{"formula": "RuHCl3 adsorbed on Al/Ru-terminated RuAl(110)", "xc": "rev-vdW-DF2", "minimum bond length from adsorbed-species ruthenium to surface aluminum [Å]": 2.31, "shortest bond from adsorbate Ru to surface Ru [Å]": 2.75, "minimum bond length from adsorbed-species chlorine to surface ruthenium [Å]": 2.37, "minimum bond length from adsorbed-species hydrogen to surface ruthenium [Å]": 1.84, "longest Ru–Cl bond in the adsorbed species [Å]": 2.49, "d_Ru–H of the adsorbed species [Å]": 1.71}